{"formula": "MnCrAl2B2", "sg": "C2/m", "xc": "HSE06", "DOS within ~0.4 eV of E_F [states/eV per atom]": 0.337, "mixing energy relative to MnAlB and CrAlB in the Cmmm structure [meV per atom]": 1.954}
{"formula": "Sr2Pd3AlSi4", "sg": "P-4m2", "xc": "HSEsol", "DOS within ~0.4 eV of E_F [states/eV per atom]": 0.306}